First-principles data

PET-OMat-S (machine-learned potential) gives CoRu7 (space group Fm-3m) a formation energy of 0.16 eV per atom.
r2SCAN meta-GGA gives Hf4PbGeAs6 (space group I-42m, tetragonal) a formation energy of -0.65 eV per atom.